Calculations on a complex of Si at the Hf position and a F interstitial defect in monoclinic hafnium(IV) oxide in P21/c with r²SCAN (remark: Si_Hf–F_i(+2) can rearrange into a lower defect; Si_Hf–F_i can rearrange into a lower defect; the host may rearrange around Si_Hf–F_i(+2)) yield a metastable (2+/+) level relative to the valence band maximum of 0.08 eV.
Calculations on a complex of As at the Si position and Zr at the Si position in alpha-quartz silicon(IV) oxide in P3221 with HSE06 yield a metastable (+/0) level relative to the valence band maximum of 4.34 eV and a metastable (+/0) level's depth below the conduction band minimum of 3.45 eV.
With HSE06, we obtain for a complex of N at the O position and Sr at the La position in hexagonal lanthanum sesquioxide in P-3m1 (remark: N_O–Sr_La(+6) may not be converged) a metastable (6+/5+) level relative to the valence band maximum of 0.70 eV and a metastable (6+/5+) level's depth below the conduction band minimum of 4.60 eV.
With r²SCAN, we obtain for a complex of Al at the Zr position and Ga at the Hf position in hafnium zirconate (HfZrO4) in Pc (alloy with ordered site occupancy) (remark: the host may rearrange around Al_Zr–Ga_Hf(0)) a metastable (0/-) level relative to the valence band maximum of 0.66 eV.
Calculations on C on O's site next to interstitial F in monoclinic ZrO2 in P21/c with HSE06 (remark: C_O–F_i can rearrange into a lower defect) yield a metastable (2-/3-) level relative to the valence band maximum of 2.91 eV and a metastable (2-/3-) level's depth below the conduction band minimum of 2.30 eV.